DFT results

NbNi₂ (Immm)
functional: PET-OMat-S (machine-learned potential)
remark: without LO-TO splitting
highest phonon wavenumber at q = 0 (without LO–TO splitting): 228 cm^-1

AsW (P4/nmm)
functional: PBEsol
cell volume per atom: 15 Å^3/atom

InGa4P2As3 (R3m), at 4 GPa
functional: PET-OMAD-S (machine-learned potential)
cell volume per atom: 22 Å^3/atom

AgBS₂ (I4̄2d)
functional: TPSSh
theoretical minimum direct energy gap: 2.895 eV

O₈V₂W (Cm)
functional: MS-PBEl
hole effective mass (harmonic mean over directions): 3.178 m_e

YCuBC (P4/nmm)
functional: optB88-vdW
density of states N(E) averaged over approximately E_F ± 0.2 eV: 0.263 states/eV per atom

Pt₂S₂Se₄Ti (P3m1), at 4 GPa
functional: GFN1-xTB (tight binding)
density of states N(E) averaged over approximately E_F ± 0.2 eV: 1.115 states/eV per atom

AuRu₂Y₃ (P4/mmm), +3% axial strain along [100] at fixed cross-section
functional: PBEsol
softest optical mode frequency at q = 0 (negative if unstable): 54.92 cm^-1

SrCaLi2P2 (P-3m1)
functional: r2SCAN
theoretical minimum direct energy gap: 1.855 eV

CrSe₂ (chromium diselenide) (R3̄m)
functional: r2SCAN+rVV10
theoretical density: 5.577 g/cm^3
average nearest-neighbor distance ⟨d_NN⟩: 2.486 Å
length of lattice vector a: 3.486 Å
c lattice constant: 17.82 Å
mean bond length between the Cr site and its 6 nearest neighbours: 2.486 Å

N₂SeTh₂ (P3̄m1), under uniaxial strain of -1% in the [11̄00] direction
functional: PET-OMat-S (machine-learned potential)
cell volume per atom: 20 Å^3/atom

ordered MgZn₀.₂₅Cd₀.₇₅In (P4̄3m)
functional: PBEsol
remark: without LO-TO splitting
highest phonon wavenumber at q = 0 (without LO–TO splitting): 205 cm^-1

ZrPdSn (F-43m), -1% biaxial strain in the (111) plane
functional: PET-MAD-S 1.6 (machine-learned potential)
remark: without LO-TO splitting
highest phonon wavenumber at q = 0 (without LO–TO splitting): 206 cm^-1

ordered Sn₀.₃Si₀.₇ (I4̄m2), under uniaxial strain of +1.5% in the [110] direction
functional: SevenNet-l3i5 (machine-learned potential)
energy relative to the unstrained structure: 1.153 meV/atom
stress along the uniaxial loading direction (positive for tension): 1.016 GPa

Al₂O₇Si₂ (C2/m)
functional: r2SCAN+D4
m_e*: 0.43 m_e

IrRuW₂ (I4/mmm)
functional: r2SCAN
heat of formation: -0.1 eV/atom